DFT results

* rhombohedral B₄N₂PAs (No. 160), [112̄0] axis strained by +2.4%, remaining dimensions unchanged: SevenNet-l3i5 (machine-learned potential) (remark: without LO-TO splitting) highest Γ-point phonon frequency 1082 cm^-1
* tetragonal Co₂TiSi₂ (No. 139): HSE12s (remark: without LO-TO splitting) highest Γ-point phonon frequency 568 cm^-1
* monoclinic AlScInN₃ (No. 10): DFT-PBEsol (remark: without LO-TO splitting) highest Γ-point phonon frequency 688 cm^-1
* cubic RuIrGa₂ (No. 225): PET-OMAD-S (machine-learned potential) (remark: without LO-TO splitting) highest Γ-point phonon frequency 214 cm^-1
* orthorhombic Pt₂CuZn (No. 47): MACE-MPA-0 (machine-learned potential) (remark: without LO-TO splitting) highest Γ-point phonon frequency 191 cm^-1
* rhombohedral Ti₂GaN (No. 166): PET-OMat-S (machine-learned potential) (remark: without LO-TO splitting) highest Γ-point phonon frequency 595 cm^-1
* tetragonal ordered Mg₀.₂Cd₀.₈Te (No. 119), (001)-plane biaxial strain: -1%: PET-OMat-S (machine-learned potential) (remark: without LO-TO splitting) highest Γ-point phonon frequency 262 cm^-1
* trigonal ordered Cs₀.₅K₀.₅RbTe (No. 164): DFT-PBEsol (remark: without LO-TO splitting) highest Γ-point phonon frequency 109 cm^-1